Computed values

Nb4Se3S5 (P3m1) by HISS (remark: doubtful: it includes the strain energy of another functional's geometry) => relative energy taking the Cm atomic ordering with 58% unlike-species pairs as zero 3.531 meV atom⁻¹
ordered Hg0.5Zn0.5Se (Cm), Cm order with 54% unlike pairs by r²SCAN50 (remark: doubtful: it includes the strain energy of another functional's geometry) => relative energy taking the Cm atomic ordering with 58% unlike-species pairs as zero 8.705 meV atom⁻¹